[DFT (PBE)] monoclinic ordered CdS0.5Se0.5 (Cm, #8), Cm ordering, 56% unlike pairs: mean atomic volume = 27.9 Å^3/atom
[DFT (r2SCAN)] monoclinic sodium chromite (NaCrO2) (C2/m, #12), +3% [001] uniaxial strain: net magnetization = 0.00 Bohr magnetons per atom
[DFT (LDA)] orthorhombic VWO5 (Pmn21, #31), biaxial ε_∥ = +2.4%, (001) plane: net magnetization = 0.13 Bohr magnetons per atom
[PBE+D3(BJ)] hexagonal InVTe4 (P-6m2, #187), magnetic ordering: ferromagnetic: density of states within about 0.4 eV of the Fermi energy = 0.756 states/eV per atom, near-E_F spin polarization = 9.60 %, largest local spin magnetic moment μ_spin = 1.417 μ_B
[MEAM (force field)] tetragonal CrFeNi2 (P4mm, #99): Hill-averaged shear modulus G_H = 58.78 GPa, polycrystalline Young's modulus (Hill) = 158.8 GPa, elastic stiffness c11 = 299.9 GPa, elastic stiffness c12 = 84.80 GPa, elastic stiffness c13 = 149.7 GPa, elastic stiffness c33 = 224.4 GPa
[DFT (r2SCAN)] Sc3GaAl2N6 (Amm2): electron band mass = 0.66 m_e
[DFT (PBEsol)] LiMgBi (P4/nmm): lowest zone-center optical phonon frequency (negative if imaginary) = 46.71 cm^-1
[HSE06@PBE] InGa2AlSb4 (Pm): calculated lowest direct bandgap = 0.913 eV
[DFT (PBE)] Tb2CrGa6Ge2 (P4/mmm): a = 4.263 Å, c-axis lattice parameter = 11.59 Å
[DFT (LDA)] tetragonal ordered GeZr0.5Ti0.5O3 (P4/mmm, #123): calculated band-gap energy = 1.04 eV
[DFT (r2SCAN)] hexagonal Na2ThF6 (P-62m, #189): Debye temperature from elastic constants = 301.8 K
[DFT (PBEsol)] Pb2SnTiO6 (Fm-3m), -1.5% biaxial strain in the (001) plane: crystal density = 8.967 g/cm^3, mean nearest-neighbour (NN) spacing = 2.113 Å, min. Pb–1NN distance = 2.784 Å, maximum first-shell bond length around lead = 2.823 Å, lattice strain perpendicular to the (001) planes = 1.238 %
[SevenNet-l3i5 (machine-learned potential)] hexagonal PtPdSi (P-62m, #189), biaxial ε_∥ = -1.5%, (0001) plane: lowest zone-center optical phonon frequency (negative if imaginary) = 38.33 cm^-1
[SevenNet-0 (machine-learned potential)] chalcopyrite copper gallium selenide, +1.6% (001) biaxial strain, out-of-plane dimension fixed: E(ε) − E(0) = 4.292 meV/atom, mean in-plane normal stress in the tension-positive convention = 1.832 GPa
[DFT (PBE)] AlF3 (Pm-3m), started as R32: lowest zone-center optical phonon frequency (negative if imaginary) = 212.5 cm^-1, mean electronic dielectric constant ε_∞ = 1.901
[TPSS] tetragonal ordered Sr0.5Ca0.5TiO3 (I-42m, #121): formation energy from the elements = -3.20 eV atom⁻¹
[PET-OMat-S (machine-learned potential)] delafossite copper indium oxide (R-3m, #166), biaxial ε_∥ = -0.5%, (10-10) plane: E(ε) − E(0) = 0.553 meV/atom, mean in-plane normal stress in the tension-positive convention = -1.246 GPa
[hybrid DFT (HSE06)] orthorhombic ordered Ba0.5Sr0.5ZrO3 (Imm2, #44): calculated band-gap energy = 5.09 eV
[DFT (PBEsol)] monoclinic ordered CuIn0.5Al0.5O2 (C2/m, #12): electron band mass = 0.53 m_e
[r2SCAN+D3(BJ)+SOC] monoclinic In6As5Sb (Pm, #6) (remark: doubtful: it includes the strain energy of another functional's geometry): formation energy from the elements = -0.33 eV atom⁻¹
[DFT (PBE)] trigonal ordered Ga0.5Al2.5N2As (P3m1, #156): mean atomic volume = 14.4 Å^3/atom
[PET-MAD-S 1.6 (machine-learned potential)] TiPdAgIn (F-43m): mean atomic volume = 17.1 Å^3/atom
[PET-OMAD-S (machine-learned potential)] tetragonal LiMgF2 (P4/mmm, #123), at a pressure of 10 GPa: mean atomic volume = 11.3 Å^3/atom
[DFT (LDA)] spinel zinc indate (Fd-3m, #227): mean atomic volume = 12.2 Å^3/atom